DFT results

Compound, Space group, System, Functional, Result, experimental value
strontium oxide SrO, P6₃/mmc, started as wurtzite, PBEsol, "wavenumber of the lowest-lying optical phonon at the Brillouin zone centre (negative if imaginary) 124.7 cm^-1; orientationally averaged electronic relative permittivity ε_r,∞ 3.421; isotropically averaged refractive index n(λ → ∞) 1.850; n_e − n_o 0.015", "SrO (NaCl type, Fm-3m): electronic permittivity 3.31; SrO (rock-salt, Fm-3m): refractive index 1.87 (at 589 nm)"
strontium magnesium arsenide SrMg₅As₄, P3̄m1, -, PET-OMat-S+D3(BJ) (machine-learned potential), enthalpy of formation -0.8 eV per atom, -